DFT results

- amorphous gallium-zinc oxide (2:1 Ga:Zn), O atom (bonded to 2 Ga and 1 Zn at 1.81 to 2.09 Å), non-defective cell, melt-quench realization 3: HSE06 on r²SCAN geometries (remark: such values missed their lab check; a learned potential made the glass) oxygen-17 quadrupolar coupling C_Q 6.05 MHz
- amorphous indium-gallium oxide (1:5 In:Ga), O atom (bonded to 3 In and 1 Ga at 1.89 to 2.33 Å), non-defective cell, melt-quench realization 5: DFT (r2SCAN) (remark: such values missed their lab check; a learned potential made the glass) oxygen-17 quadrupolar coupling C_Q -3.62 MHz, EFG asymmetry parameter η 0.45
- In-Ga-Zn oxide (amorphous, 5:1:3 metal atomic ratio), O atom (bonded to 2 In and 2 Zn at 2.03 to 2.32 Å), non-defective cell, melt-quench realization 6: DFT (r2SCAN) (remark: such values missed their lab check; a learned potential made the glass; the sign means little, as η is near 1) oxygen-17 quadrupolar coupling C_Q 2.24 MHz, EFG asymmetry parameter η 0.94
- In-Ga-Zn oxide (amorphous, 3:2:1 metal atomic ratio), O atom (bonded to 3 In and 1 Zn at 2.02 to 2.26 Å), non-defective cell, melt-quench realization 7: DFT (r2SCAN) (remark: such values missed their lab check; a learned potential made the glass) oxygen-17 quadrupolar coupling C_Q 2.70 MHz, EFG asymmetry parameter η 0.87